With PBEsol+DMFT, we obtain for Ba$_{3}$Fe$_{2}$O$_{8}$ [R$\bar{3}$m] a largest paramagnetic-state d-shell local moment at long times of 0.968 μ_B and a largest instantaneous d-shell magnetic moment of 1.748 μ_B.